Calculations on 2H-AlAgO₂ (at 8 gigapascals) with r2SCAN+rVV10 (remark: doubtful: it includes the strain energy of another functional's geometry) yield an enthalpy relative to the I4mm phase of -977.5 meV per atom.